DFT results

A (001)-oriented surface of Zn2Ru2Ti (space group I4/mmm) was studied in r²SCAN, where its work function equals 4.0 eV. Within r2SCAN+rVV10, PtPdIrLa2Ba (space group Cmcm) is found to have a formation energy of -0.8 eV/atom. Within the study of doping limits (r2SCAN+rVV10, against HSE06's band edges), LaGeSe3 (space group P21/c) is found to have a p-type doping limit above the valence-band top of 0.15 eV. RhAl8In8Cu15S32 (space group P2) was studied in r2SCANh, where its largest atomic moment equals 1.27 μB and its magnetisation equals 0.02 T. Within GGA-PBEsol, Ga3InZr10C6Sb (space group P3m1) is found to have a density of 6.83 g/cm³, an energy above competing phases of 45 meV/atom and a states at Fermi level of 0.32 per eV per atom. Al3Si2AsS2 (space group P3m1) was studied in HSE, where its formation energy equals -0.6 eV/atom. Within r2SCAN+U+rVV10, the (10-1) surface of CuO (space group P21/c) is found to have a surface energy of 1.5 J/m2. Within r2SCAN+rVV10, Ga37As34 (space group P3) is found to have a formation energy of -0.4 eV/atom. A (100)-oriented surface of Ga2Pd2Ca (space group P4/nmm) was studied in r²SCAN, where its surface energy equals 1.1 J/m2. Within r²SCAN, Ru4GeSi3 (space group R3) is found to have a density of 8.73 g/cm³, an energy above competing phases of 13 meV/atom and a cohesive energy of 5.93 eV/atom. Within r2SCANh, CuBS2 (space group I-42d) is found to have a formation energy of -0.5 eV/atom. Mg2GaO5B (space group Pbam) was studied in r²SCAN, where its volume equals 9 Å³/atom. MoSeS (space group P-6m2) (temperature: 300, doping: 20) was studied in a constant relaxation time in r2SCAN with spin-orbit coupling, where its Seebeck coefficient with 10²⁰ electrons per cm³ at 300 K from the bands alone equals -136 μV/K and its Seebeck coefficient with 10²⁰ holes per cm³ at 300 K from the bands alone equals 157 μV/K. The (101) surface of Sr4GeSi (space group P4/mmm) was studied in r²SCAN (remark: on (101)), where its barrier to splitting gaseous NH3 in r2SCAN equals 0.00 eV. Within r2SCAN+rVV10, KC7Bi3 (space group P6/m) is found to have a shear modulus of 41 GPa and a Young's modulus of 100 GPa. AlCoCaSrO5 (space group P212121) was studied in r²SCAN, where its shear modulus equals 56 GPa and its Young's modulus equals 143 GPa. Within r²SCAN, NpTl2O4 (space group I4/mmm) is found to have a mean surface energy of the equilibrium shape of 0.22 J/m², a share of the equilibrium shape on its main form of face of 71 %, a flatness of the equilibrium shape of 4.82, an elongation of the equilibrium shape of 1 and a formation energy of a 5 nm particle of -2.080 eV per atom. Within r2SCAN+rVV10, Pt2CsSe3 (space group R-3m) is found to have a shear modulus of 16 GPa and a Young's modulus of 42 GPa. The (111) surface of HoOs2B2 (space group Fddd) was studied in RPBE, where its adsorption energy of H by RPBE equals -1.08 eV, its adsorption energy of N by RPBE equals -1.01 eV and its adsorption energy of H less that of N by RPBE equals -0.07 eV. V2CrTe3 (space group P63/mcm) was studied in r2SCAN+rVV10, where its density equals 6.54 g/cm³, its energy above competing phases equals 40 meV/atom, its cohesive energy equals 4.04 eV/atom and its states at Fermi level equals 0.19 per eV per atom. InCaPTe (space group P63mc) was studied in r2SCAN+rVV10, where its volume equals 28 Å³/atom. Within r²SCAN, AlBe16Zr2 (space group R3m) is found to have a formation energy of -0.2 eV/atom. TaNdO4 (space group P2) was studied in HSE (remark: 4f levels left out), where its calculated least direct gap equals 5.97 eV. Within r²SCAN, Tc3W (space group P63/mmc) is found to have a volume of 15 Å³/atom.